crystal & symmetry & system & functional & remark & result \\
\hline
CuIrB(100) surface & Fdd2 & 8.6 Å thick film & r2SCAN meta-GGA & - & N(E) within ~0.2 eV of EF 0.326 states/eV per atom \\
FeVTa2(110) surface & P4/mmm & 8.7 Å thick film & MGGAC & - & N(E) within ~0.2 eV of EF 0.878 states/eV per atom; spin polarization around the Fermi energy -13.64 %; maximum site-projected spin moment 1.745 μB \\
CrV2Ti(110) surface & P4/mmm & 8.3 Å thick film & r2SCAN+rVV10 & - & N(E) within ~0.2 eV of EF 1.044 states/eV per atom \\
BaPd2InAl & P4/nmm & (100) surface, 4.6 Å film & GGA-PBEsol & doubtful & N(E) within ~0.2 eV of EF 0.522 states/eV per atom \\